Computed values

Q: What does HSE06 give for Ni_Al in wurtzite AlN (charge -1, spin 1, about Cs symmetry, nucleus: N with 3 Al at 1.83 to 1.86 Å and 1 Ni at 2.01 Å, 2.01 Å from the atom with the most spin, mean of 2 alike)?
A: The isotropic ¹⁴N hfcc is 5.26 MHz, the ¹⁴N anisotropic hyperfine constant b (A∥ = a + 2b) is 1.58 MHz, the CQ(¹⁴N) is 0.49 MHz, the quadrupole asymmetry parameter is 0.56, the ∫(ρ↑ − ρ↓) dV over the atom's Voronoi cell is 0.057 electrons and the PAW-sphere s spin population of the atom is 0.004 electrons.